We ran transition-state theory on r2SCAN+rVV10 on the reaction Mo(CO)6 → Mo(CO)5* + CO* on bare W-terminated WC(0001) (0.88 nm² slab cell, gas phase at 10 Pa) (remark: this method missed its lab check on sticking probabilities; a lower path may exist; with estimated vibrations) and found that its log10(A / s⁻¹) for the reaction from the adsorbed state at 250 °C is 13.7 and its log10 of the forward rate constant from the adsorbed state (s⁻¹) at 250 °C is -32.7. We ran r2SCAN+rVV10 on HfCl4 adsorbed on a full inhibitor layer of (dimethylamino)trimethylsilane (bound by SiMe3(NMe2) + H* → SiC3H9* + C2H7N; 2.3 per nm²) on rutile SnO2(110) with 4.7 nm⁻² terminal OH and 4.7 nm⁻² bridging OH (1.29 nm² supercell) (remark: not checked against measurements; sensitive to the slab's thickness) and found that its molecular adsorption energy, E(surface + molecule) − E(surface) − E(molecule) is -0.31 eV. We ran transition-state theory on optB88-vdW//r2SCAN+rVV10 on bis(cyclopentadienyl)ruthenium adsorbed on 0.50 ML O/W(110) in the (2×1) phase (3-fold hollow sites) (1.13 nm² supercell) (remark: not checked against measurements) and found that its activation energy of non-dissociative desorption at 250 °C (Arrhenius) is 0.65 eV, its common logarithm of k_des in s⁻¹ for the molecularly adsorbed species leaving intact at 150 °C is 8.3, its common logarithm of k_des in s⁻¹ for the molecularly adsorbed species leaving intact at 250 °C is 9.8, its common logarithm of k_des in s⁻¹ for the molecularly adsorbed species leaving intact at 350 °C is 10.8 and its common logarithm of k_des in s⁻¹ for the molecularly adsorbed species leaving intact at 450 °C is 11.5. When the initial uptake of MoO2Cl2 with no inhibitor on Si0.5Ge0.5(100), with OH on each dimer's Si and H on its Ge, on alternate sides of the row versus amorphous HfO2 with 6.7 OH per nm² (at 10 Pa precursor) is calculated with transition-state theory on HSE06-D3(BJ)//r2SCAN+rVV10 (no better than guessing on published processes) (remark: r2SCAN+rVV10 missed its lab check on sticking probabilities; first steps on ideal surfaces, not a film's selectivity; one patch of a glass that a learned potential made; this approach missed its lab check on selectivity; uptake on hydroxylated SiGe may be too low), the log10 of the adsorption rate ratio hydroxylated SiGe/HfO2 at 250 °C is -1.4, the log10 of the adsorption rate ratio hydroxylated SiGe/HfO2 at 400 °C is -2.2 and the log10 of the adsorption rate ratio hydroxylated SiGe/HfO2 at 550 °C is -2.6. We ran r2SCAN+rVV10 on the reaction O-H* + Cu(dmap)2 → O-Cu(dmap)* + Hdmap (Cu(dmap)2 = bis(1-dimethylamino-2-propoxo)copper) on amorphous SiO2 with 4.1 OH per 100 Å² of surface (1.45 nm² supercell) (remark: one patch of a glass that a learned potential made; the slab has a lower form) and found that its length of the new Cu-O bond in the product is 1.79 Å. When (cyclopentadienyl)indium adsorbed on amorphous HfO2 with 6.7 OH per 100 Å² of surface (1.19 nm² supercell) is calculated with transition-state theory on ωB97M-V//r2SCAN+rVV10 (remark: not checked against measurements; one patch of a glass that a learned potential made), the activation energy of non-dissociative desorption at 250 °C (Arrhenius) is 0.85 eV, the common logarithm of k_des in s⁻¹ for the molecularly adsorbed species leaving intact at 150 °C is 5.8, the common logarithm of k_des in s⁻¹ for the molecularly adsorbed species leaving intact at 250 °C is 7.7, the common logarithm of k_des in s⁻¹ for the molecularly adsorbed species leaving intact at 350 °C is 9.0 and the common logarithm of k_des in s⁻¹ for the molecularly adsorbed species leaving intact at 450 °C is 9.9. We ran transition-state theory on HSE06-D3(BJ)//r2SCAN+rVV10 on the reaction Ge-H* + SiHCl3 → Ge-Cl* + SiH2Cl2 on H-passivated Ge(100)-2×1 with each dimer atom bonded to one H (1.28 nm² slab cell, gas phase at 10 Pa) (remark: r2SCAN+rVV10 missed its lab check on sticking probabilities) and found that its Arrhenius activation energy referenced to the adsorbed state at 250 °C is 1.37 eV, its log10 of the forward rate constant from the adsorbed state (s⁻¹) at 250 °C is -0.7, its log10(k_rev/s⁻¹) at 250 °C is 0.8 and its log10 of the probability of reaction per gas-surface collision at 250 °C is -13.3. When the reaction Hf(NMe2)4 → Hf(NMe2)3* + NMe2* (Hf(NMe2)4 = tetrakis(dimethylamido)hafnium) at a full inhibitor layer of diethyl disulfide (bound by Et2S2 → 2 C2H5S*; 2.5 per nm²) on bare (0001) face of ruthenium (1.57 nm² supercell) is calculated with rev-vdW-DF2//r2SCAN+rVV10 (remark: not checked against measurements; the inhibitors move aside, over an unknown barrier), the ETS − E(separated reactants) is 2.07 eV, the transition-state energy relative to the adsorbed state is 2.66 eV, the change in transition-state energy due to the inhibitor (inhibited − uninhibited, most favorable site on each) is 4.63 eV and the reaction energy to the adsorbed products, relative to the separated reactants is 1.46 eV. When the reaction O-H* + MoO2Cl2 → O-MoO2Cl* + HCl at a full inhibitor layer of 3-hexyne (bound by hexyne + H* → C6H11*; 2.7 per nm²), less one molecule per cell, on native oxide of tungsten, modeled as amorphous WO3 with 4.1 OH per nm² (1.46 nm² slab cell, gas phase at 10 Pa) is calculated with transition-state theory on optB88-vdW//r2SCAN+rVV10 (remark: not checked against measurements; one patch of a glass that a learned potential made; the top may be a constrained point on the way into the layer; with estimated vibrations), the common logarithm of the net per-site reaction rate in s⁻¹ at 250 °C, competition from other reactions ignored is 1.4, the common logarithm of the net per-site reaction rate in s⁻¹ at 400 °C, competition from other reactions ignored is 1.0 and the common logarithm of the net per-site reaction rate in s⁻¹ at 550 °C, competition from other reactions ignored is 0.7. When the reaction O-H* + Ru(EtCp)2 → O-Ru(EtCp)* + EtCpH (Ru(EtCp)2 = bis(ethylcyclopentadienyl)ruthenium) at a full inhibitor layer of butanethiol (bound by BuSH + OH* → C4H9S* + H2O; 3.8 per nm²), less one molecule per cell, on disordered RuO2 layer on Ru(0001), with 3.8 OH per nm² (a model of ruthenium's native oxide) (1.57 nm² cell, gas at 10 Pa) is calculated with transition-state theory on optB88-vdW//r2SCAN+rVV10 (remark: not checked against measurements; a spectator ligand has slipped on or left its metal; an unconfirmed saddle; its electronic state is in doubt; one patch of a glass that a learned potential made; the reference layer relaxed to a lower form; with estimated vibrations), the log10 of the forward rate constant from the adsorbed state (s⁻¹) at 250 °C is -20.6. When the reaction N-[C6H12BO2]* + Hf(NMe2)4 → N-Hf(NMe2)3* + [C6H12BO2]NMe2 (Hf(NMe2)4 = tetrakis(dimethylamido)hafnium) at a full inhibitor layer of pinacolborane (bound by HBpin + H* → BC6H12O2* + H2; 1.7 per nm²) on amorphous Si3N4 with surface densities of 4.3 NH2 and 4.3 NH per nm² (1.16 nm² slab cell, gas phase at 10 Pa) is calculated with transition-state theory on ωB97M-V//r2SCAN+rVV10 (remark: not checked against measurements; its edge-sharing tetrahedra may be unusually reactive; one patch of a glass that a learned potential made; the slab has a lower form; with estimated vibrations), the log10 of the forward rate constant from the adsorbed state (s⁻¹) at 250 °C is -10.6. We ran transition-state theory on HSE06-D3(BJ)//r2SCAN+rVV10 on the reaction SnCl4 → SnCl3* + Cl* on Si(100)-(2×1), with one H on each dimer atom (1.18 nm² cell, gas at 10 Pa) (remark: r2SCAN+rVV10 missed its lab check on sticking probabilities; an approximate top, which may be no true saddle; with estimated vibrations) and found that its log10 of the forward rate constant from the adsorbed state (s⁻¹) at 250 °C is 0.5. When the reaction SiMe2(NMe2)2 → SiMe2(NMe2)* + NMe2* (with one of the surface's OH pulled off it and onto the Si in the product's settled form, so that the unit has no bond to the surface; SiMe2(NMe2)2 = bis(dimethylamino)dimethylsilane) on amorphous Al2O3 with 7.2 OH per nm² (1.11 nm² cell, gas at 10 Pa) is calculated with transition-state theory on optB88-vdW//r2SCAN+rVV10 (remark: r2SCAN+rVV10 missed its lab check on sticking probabilities; one patch of a glass that a learned potential made; other bonds change too; the saddle covers only part of the step; the slab has a lower form; with estimated vibrations), the log10 of the forward rate constant from the adsorbed state (s⁻¹) at 250 °C is -5.2. We ran r2SCAN+rVV10 on the reaction MoCl5 → MoCl4* + Cl* at a full inhibitor layer of benzoic acid (bound by PhCOOH → C7H5O2* + ½ H2; 5.6 per nm²) on bare (100) face of TiN (1.78 nm² supercell) (remark: not checked against measurements; a surface atom is drawn up, over an unknown barrier; from a constrained structure, not a true saddle) and found that its ETS − E(separated reactants) is 3.70 eV and its change in transition-state energy due to the inhibitor (inhibited − uninhibited, most favorable site on each) is 9.33 eV. We ran transition-state theory on r2SCAN+rVV10 on the reaction MoCl5 → MoCl4* + Cl* at a full inhibitor layer of phenylphosphonic acid (bound by PhPO3H2 → PC6H6O3* + ½ H2; 2.0 per nm²) on bare Mo(110) (1.54 nm² cell, gas at 10 Pa) (remark: not checked against measurements; each molecule is taken to wait as the bound ion; from a constrained structure, not a true saddle; other bonds change too; the adsorbed precursor is ionized, so this holds only at about one per cell; the inhibitors move aside, over an unknown barrier; with estimated vibrations) and found that its common logarithm of the net per-site reaction rate in s⁻¹ at 250 °C, competition from other reactions ignored is -0.8, its common logarithm of the net per-site reaction rate in s⁻¹ at 400 °C, competition from other reactions ignored is 2.1 and its common logarithm of the net per-site reaction rate in s⁻¹ at 550 °C, competition from other reactions ignored is 3.3. When dichlorodimethylsilane adsorbed on bare Cu(111) (0.88 nm² cell) is calculated with r2SCAN+rVV10, the molecular adsorption energy, E(surface + molecule) − E(surface) − E(molecule) is -0.55 eV.